First-principles data

- tetragonal Ni4KP3 in #123: PBEsol energy of formation -0.53 eV/atom
- KSr5Ca5GdZn6Bi12 in Cm: r²SCAN+rVV10 (remark: the magnetic order is undecided) largest atomic moment 7.07 μB, magnetisation 0.09 T, lead of parallel spins over the best other order -1 meV per magnetic atom
- orthorhombic PtSbAs in #62: LDA net moment 0.00 μB/atom
- monoclinic V5O12 in #5: r²SCAN+U density 3.84 g/cm³, energy above competing phases 47 meV/atom
- BiSc3(BO3)4 in C2/c, (11-2) surface: r2SCAN surface energy 1.02 J/m2
- monoclinic Nb2Al3Gd4TlO16 in #14: r²SCAN+rVV10 energy of formation -3.34 eV/atom
- tetragonal Ni5Co4 in #139: r2SCAN volume 10.6 Å³/atom
- monoclinic Sc2BiSbO8 in #13: r²SCAN+rVV10 volume 12.0 Å³/atom
- orthorhombic Ir8K24O33 in #42: r2SCAN (remark: the magnetic order is undecided) largest atomic moment 0.66 μB, magnetisation 0.04 T, lead of parallel spins over the best other order -1 meV per magnetic atom
- bcc cesium, (321) facet: r²SCAN+rVV10 surface energy 0.10 J/m2
- hexagonal NbZrC2 in #194, (10-10) facet: r2SCAN surface energy 2.31 J/m2
- tetragonal Ru2CsP2 in #139: r2SCAN energy of formation -0.75 eV/atom
- tetragonal Ni2Mg3 in #127: r2SCAN bulk modulus 74 GPa
- monoclinic CdSrB2O5 in #15: PBE0 energy of formation -2.44 eV/atom
- orthorhombic TaCuS3 in #62, (103) facet: r2SCAN surface energy 0.27 J/m2
- rhombohedral Pb2Sc3N2 in #166: r²SCAN+rVV10 volume 18.2 Å³/atom